Simulation summary

OH-terminated GaN(0001) with H₂O replacing OH on one in four of the top Ga atoms, C atom (in C6H8N, which has no bond to the surface; bonded to 2 C and N) of reacted aniline (turned into C6H8N (with H from the slab, with no bond to the surface)), coverage 0.95 per nm²
functional: r²SCAN+rVV10
remark: the slab has an unscreened polarization field; the surface is metastable, as it has a lower form; other products may be lower
C-C bond distance: 1.39 angstrom
C-N bond distance: 1.44 angstrom
height above the topmost non-hydrogen atom of the adsorbate-free surface: 2.9 angstrom